revPBE gives C15 Zn$_{2}$Zr a Zr spin moment of 0.58 μB.
SCAN gives Au$_{2}$Zr (I4/mmm) a Zr spin moment of 0.11 μB.
GGA-PBEsol predicts that B2 zirconium cobalt (Pm$\bar{3}$m) has a Zr spin moment of 0.02 μB and a Co spin moment of 0.30 μB.
optB88-vdW predicts that Zr2Co (I4/mcm) has a Zr spin moment of 0.00 μB and a Co spin moment of 0.00 μB.
BEEF-vdW predicts that cubic Laves phase Co$_{2}$Zr has a Zr spin moment of 0.23 μB and a Co spin moment of 0.79 μB.